Computed values

Formula, Symmetry, Theory, Result
tetragonal Mg5PdAu4, "P4/mmm, #123", r²SCAN, stiffness coefficient c11 115 GPa; stiffness coefficient c12 81.1 GPa; stiffness coefficient c13 88.6 GPa; stiffness coefficient c33 107 GPa; stiffness coefficient c44 58.3 GPa; stiffness coefficient c66 56.6 GPa
monoclinic CaFe(SO4)2, "C2/m, #12", r2SCAN+U, ΔE to next VB (same spin) 1.44 eV
hexagonal Ca2LaGa6, "P6/mmm, #191", r²SCAN, nearest-neighbour Ga–Ga distance 2.44 Å; Ca–Ga nearest-neighbor distance 3.32 Å; La–Ga nearest-neighbor distance 3.32 Å
orthorhombic ScCu, "Cmcm, #63", r²SCAN, EFG tensor eigenvalue Vzz for Sc 0.83 ×10²¹ V/m²; electric field gradient asymmetry η at the scandium nucleus 0.61; unsigned quadrupole coupling constant (QCC) of Sc 4.42 MHz; highest Sc NQR frequency 0.910 MHz; EFG tensor eigenvalue Vzz for Cu 4.41 ×10²¹ V/m²; electric field gradient asymmetry η at the copper nucleus 0.91